Calculated properties

CrPt₆P (P4/mmm) by DFT-r2SCAN => calculated band gap 0.00 eV
MoOBr₄ (I4) by r2SCAN+rVV10 => calculated band gap 0.76 eV
LuFeSi (Cmcm) by DFT-HSE06 (remark: doubtful: it relaxed to a cell whose proportions differ from the given one's by over 8%) => calculated band gap 0.00 eV
Mg2ScAs2 (P-3m1), -3% biaxial strain in the (10-10) plane by SG4 => calculated band gap 0.00 eV